First-principles data

Calculations on GaLa6Mg (P4/mmm) with r2SCAN yield a formation energy of -0.17 eV per atom.
With PBE, we obtain for ordered Ti0.5Hf0.5 (Pmm2) (on the lattice of TiNb) a density of states within about 0.2 eV of the Fermi level of 1.098 states/eV per atom.